- GePbCSn [P-4m2]: r²SCAN+rVV10 volume 22.9 Å³ per atom